- K<sub>2</sub>Sb<sub>2</sub>B<sub>2</sub>O<sub>7</sub> (space group P-3m1), gap: HSE06, wavelength: 589, thickness: 500: r2SCAN+rVV10 with independent particles and HSE06's gap, where absorption reaches 1 per μm (remark: by direct transitions alone, 0.48 eV above the indirect gap) optical absorption edge taken at α = 1 μm⁻¹ 4.35 eV
- B<sub>4</sub>P<sub>4</sub>N<sub>4</sub>Se<sub>3</sub> (space group C2/m): r2SCAN with independent particles and HSE06's gap, where absorption reaches 1 per μm (remark: by direct transitions alone, 0.27 eV above the indirect gap) optical absorption edge taken at α = 1 μm⁻¹ 3.03 eV
- Ca<sub>4</sub>CdO<sub>5</sub> (space group P4/nmm): r2SCAN with independent particles and HSE06's gap, where absorption reaches 1 per μm (remark: by direct transitions alone, 0.56 eV above the indirect gap) optical absorption edge taken at α = 1 μm⁻¹ 3.43 eV
- CsKSn<sub>2</sub>P<sub>2</sub> (space group P6<sub>3</sub>/mmc): an independent-particle absorption spectrum (r2SCAN, shifted to HSE06's gap) optical absorption edge taken at α = 1 μm⁻¹ 1.23 eV, electronic contribution to the relative permittivity at the independent-particle level 8.52, computed absorption onset offset E<sub>onset</sub> − E<sub>g</sub> 0.24 eV